First-principles data

At the DFT (r2SCAN) level, RuCrP in Pnma (+2.4% equibiaxial strain in (001), other strain components zero) shows a mean nearest-neighbor separation of 2.401 angstrom, a shortest bond length from Cr to its first coordination sphere of 2.568 angstrom and a largest Cr–ligand distance in the first coordination shell of 3.339 angstrom.

According to DFT (r2SCAN), Al3In5Ba2 in P-4m2 (+1.5% equibiaxial strain in (001), other strain components zero) has a mean nearest-neighbor separation of 3.010 angstrom, a shortest bond length from Al to its first coordination sphere of 2.750 angstrom and a largest Al–ligand distance in the first coordination shell of 2.833 angstrom.

According to DFT (r2SCAN), Bi4Lu2O9 in C2 (same cell size and shape as La2Bi4O9) has a mean nearest-neighbor separation of 2.188 angstrom and a mean Lu-site bond distance (CN = 8) of 2.435 angstrom.

According to DFT (PBEsol), Ba2Fe2O5 in P4/mmm (spins up-up-down-down) has a mean nearest-neighbor separation of 2.105 angstrom.

According to hybrid DFT (HSE06), Sc4Sr3O9 in R3 (same cell size and shape as Sr3Lu4O9) has a mean nearest-neighbor separation of 2.224 angstrom and a mean Sc-site bond distance (CN = 6) of 2.217 angstrom.

According to DFT (r2SCAN), In2ZnPdIr2Ti3 in Amm2 (same cell size and shape as Zr3Ir2PdZnIn2) has a mean nearest-neighbor separation of 2.622 angstrom and a mean Ti-site bond distance (CN = 13) of 3.077 angstrom.

According to DFT (PBEsol), IrMn7 in Fm-3m (+1% uniaxial strain along [001], other dimensions held) has a mean nearest-neighbor separation of 2.490 angstrom, a shortest bond length from Ir to its first coordination sphere of 2.490 angstrom and a largest Ir–ligand distance in the first coordination shell of 2.502 angstrom.

At the DFT (r2SCAN) level, GaPt2S3 in Cm (same cell size and shape as Ni2GaS3) shows a mean nearest-neighbor separation of 2.211 angstrom and a mean Pt-site bond distance (CN = 4) of 2.290 angstrom.

At the r2SCAN+rVV10 level, Si2H2Cl4 in P2_1/c (same cell size and shape as Ge2H2Cl4) shows a mean nearest-neighbor separation of 1.763 angstrom and a mean first-shell distance ⟨R⟩ for the Si site of 1.474 angstrom.

At the r2SCAN+D3(BJ) level, GaSb2Se in R3m (strained +5.4% in shear between [0001] and [11-20]) shows a mean nearest-neighbor separation of 2.698 angstrom, a shortest bond length from Ga to its first coordination sphere of 2.558 angstrom and a largest Ga–ligand distance in the first coordination shell of 2.562 angstrom.

According to DFT (PBEsol), ErCsO2 in R-3m (same cell size and shape as CsScO2) has a mean nearest-neighbor separation of 2.391 angstrom and a mean Er-site bond distance (CN = 6) of 2.224 angstrom.

At the DFT (PBEsol) level, Rh2CoSe4 in C2/m (strained +3.6% in shear between [001] and [010]) shows a mean nearest-neighbor separation of 2.418 angstrom, a shortest bond length from Rh to its first coordination sphere of 2.422 angstrom and a largest Rh–ligand distance in the first coordination shell of 2.740 angstrom.